DFT results

crystal; symmetry; case; functional; remark; result
(100)-oriented Hg₅SeTe₄ surface; I-4, #82; 5.1 Å film; DFT (PBEsol); -; specific surface energy 0.28 J m⁻²
Pt₃SeS₅; Cm, #8; sheet, 1 layer; r²SCAN+rVV10; doubtful; IP 6.33 eV